Simulation summary

crystal & symmetry & case & functional & remark & result \\
\hline
W (wolfram) & #229 & freestanding (110) thin film (t = 1.12 nm), 5-atomic-layer-thick film & PBEsol on rescaled r2SCAN geometries & this method missed its lab check on elements' work functions & workfunction ϕ 4.88 eV \\
Rh & Fm-3m & free-standing 0.67 nm thick (110) film, 5 atomic layers & PBEsol on rescaled r2SCAN geometries & this method missed its lab check on elements' work functions & workfunction ϕ 4.65 eV \\
adsorbed layer of CH3 on Si-terminated Mo5Si3(110) & - & cell cross-section 1.01 nm^2 & rev-vdW-DF2 & the surface itself rearranges; at best metastable in rev-vdW-DF2; a forced packing, past saturation & Φ(θ = 13.9 nm⁻²) 3.70 eV; mean net charge per adsorbate from Bader analysis, coverage 13.9 per nm² -0.60 e \\
an adlayer of atomic F on Mo/Si-terminated tetragonal MoSi2(110) & - & 1.25 nm² cell & rev-vdW-DF2 & - & Φ(θ = 0.8 nm⁻²) 4.69 eV; mean net charge per adsorbate from Bader analysis, coverage 0.8 per nm² -0.88 e; Φ(θ = 2.4 nm⁻²) 5.17 eV; mean net charge per adsorbate from Bader analysis, coverage 2.4 per nm² -0.87 e; Φ(θ = 5.6 nm⁻²) 5.55 eV; mean net charge per adsorbate from Bader analysis, coverage 5.6 per nm² -0.85 e \\
Al adatom layer on Al/Ru-terminated RuAl(110) & - & cell cross-section 1.01 nm^2 & rev-vdW-DF2 & at best metastable in rev-vdW-DF2 & Φ(θ = 13.8 nm⁻²) 4.53 eV \\
AlIr & #221 & free-standing [111] nanowire (d = 1.33 nm), 54 atoms per unit cell, composition Al27Ir27 & r²SCAN & this method missed its lab check on elements' work functions; magnetic here, unlike the bulk, perhaps spuriously & workfunction ϕ 5.01 eV \\
WSi2 & I4/mmm & free-standing 0.63 nm diameter [001] nanowire, 18 atoms per repeat, as W6Si12 & r²SCAN & this method missed its lab check on elements' work functions & workfunction ϕ 4.60 eV \\
(10-11)-oriented, nitrogen-terminated epsilon-phase TaN with an atomic iodine overlayer & - & cell cross-section 1.12 nm^2 & rev-vdW-DF2 & - & Φ(θ = 3.6 nm⁻²) 4.33 eV; mean net charge per adsorbate from Bader analysis, coverage 3.6 per nm² -0.47 e; Φ(θ = 4.5 nm⁻²) 4.66 eV; mean net charge per adsorbate from Bader analysis, coverage 4.5 per nm² -0.44 e; Φ(θ = 5.4 nm⁻²) 4.75 eV; mean net charge per adsorbate from Bader analysis, coverage 5.4 per nm² -0.43 e \\
N-covered Cu(110) at a coverage of 2.8 N atoms/nm², starting from the clean surface & - & 0.72 nm^2 surface supercell & rev-vdW-DF2//r2SCAN+rVV10 & r2SCAN+rVV10 missed its lab check on level shifts & electronic work function 4.82 eV; work function change relative to the unmodified surface 0.09 eV \\
TiSi2 (titanium disilicide) & #70 & freestanding (111) thin film (t = 1.24 nm), thickness of 20 atomic layers, both outermost layers Si, each 0.28 Å from the subsurface Si layer as cut, lattice parameters ordered a < b < c & RPBE on rescaled r2SCAN geometries & this method missed its lab check on elements' work functions; partly reconstructed from the ideal cut & workfunction ϕ 4.86 eV \\
adlayer of iPr-amd on Ni/Si-terminated NiSi(111) & - & 1.54 nm² cell, iPr-amd: N,N'-diisopropylacetamidinate & rev-vdW-DF2 & - & Φ(θ = 2.6 nm⁻²) 3.95 eV; mean net charge per adsorbate from Bader analysis, coverage 2.6 per nm² -0.76 e \\
NiAl & Pm-3m & free-standing 0.42 nm diameter [111] nanowire, 6 atoms per repeat, as Al3Ni3 & PBEsol on rescaled r2SCAN geometries & this method missed its lab check on elements' work functions & workfunction ϕ 4.20 eV \\
pseudomorphic Ru on Ta(110) & - & 1 monolayer & r2SCAN+rVV10 & - & electronic work function (EWF) 4.35 eV; closest film–substrate contact to Ta, first film layer 2.53 angstrom; first-layer Bader charge per atom -0.57 e; absolute value of the Hirshfeld-projected spin moment per atom, top layer 0.70 Bohr magnetons; top-layer d-band centroid relative to the Fermi energy -1.24 eV \\
NbAs (niobium monoarsenide) & #109 & free-standing [100] nanowire (d = 1.25 nm), 24 atoms per unit cell, composition Nb12As12 & RPBE on rescaled r2SCAN geometries & this method missed its lab check on elements' work functions; partly reconstructed from the ideal cut & workfunction ϕ 4.21 eV \\
one Fe atom on free-standing monolayer 1H-TaS2 with two S vacancies, one in each face and as close as they can be & - & where it lands, in a periodic sheet of 46 atoms & rev-vdW-DF2 & - & vacuum level on the atom's side minus Fermi level 5.83 eV \\
Pb adatom on free-standing tetravacancy graphene (missing one C and its 3 nearest neighbours) & - & adsorption configuration, supercell of 68 atoms excluding the adatom & r2SCAN+rVV10 & - & vacuum level on the atom's side minus Fermi level 3.53 eV \\
AlF-covered Al/Rh-terminated RhAl(110) & - & cell cross-section 1.01 nm^2 & rev-vdW-DF2 & - & Φ(θ = 7.9 nm⁻²) 4.26 eV; mean net charge per adsorbate from Bader analysis, coverage 7.9 per nm² 0.69 e; Φ(θ = 9.9 nm⁻²) 4.50 eV; Φ(θ = 10.9 nm⁻²) 4.50 eV; Φ(θ = 11.9 nm⁻²) 4.62 eV \\
NbSi2 (niobium disilicide) & #180 & freestanding (10-10) thin film (t = 0.37 nm), atomic layers: 5, termination: Si on both faces, as-cut spacing to next Si layer: 0.66 Å & PBEsol on rescaled r2SCAN geometries & this method missed its lab check on elements' work functions & workfunction ϕ 4.60 eV \\
O/TiN(100) with 5.6 O atoms nm⁻² adsorbed on the originally clean surface & - & 0.71 nm^2 surface supercell & rev-vdW-DF2//r2SCAN+rVV10 & a rebuilt layer, which a real surface needn't reach & electronic work function 4.93 eV; work function change relative to the unmodified surface 1.74 eV \\
Al3Sc (scandium trialuminide) & #221 & free-standing [100] nanowire (d = 0.92 nm), 16 atoms per unit cell, composition Al12Sc4 & PBEsol on rescaled r2SCAN geometries & this method missed its lab check on elements' work functions & workfunction ϕ 3.75 eV \\
H-covered Ru(0001) at a coverage of 1.3 H atoms/nm², starting from the clean surface & - & 0.76 nm^2 surface supercell & rev-vdW-DF2//r2SCAN+rVV10 & r2SCAN+rVV10 missed its lab check on level shifts & electronic work function 5.25 eV; work function change relative to the unmodified surface 0.02 eV \\
NiSi2 & Fm-3m & free-standing 0.62 nm thick (111) film, 6 atomic layers, both faces Si-terminated and cut 0.78 Å above the next Ni layer, with 8 N atoms/nm² adsorbed in an ordered layer on the top face & r²SCAN & this method missed its lab check on elements' work functions; the adsorbed layer is unstable against desorbing as molecules & work function Φ averaged over both faces 5.72 eV \\
TaAs (tantalum monoarsenide) & #109 & freestanding (112) thin film (t = 1.8 nm), 16 atomic layers thick, inequivalent surfaces, Ta termination on top & RPBE on rescaled r2SCAN geometries & this method missed its lab check on elements' work functions & work function Φ averaged over both faces 4.03 eV \\
pseudomorphic Ir on 1L-WS2 & - & 1 ML & r2SCAN+rVV10 & - & electronic work function (EWF) 4.61 eV; closest film–substrate contact to S, first film layer 2.13 angstrom; first-layer Bader charge per atom -0.02 e; absolute value of the Hirshfeld-projected spin moment per atom, top layer 0.44 Bohr magnetons; top-layer d-band centroid relative to the Fermi energy -1.52 eV \\